Simulation summary

formula & space group & method & density of electronic states g(E) within roughly 0.4 eV on either side of the Fermi level [states/eV per atom] \\
\hline
TiSSe & P3m1 & optB88-vdW & 0.263 \\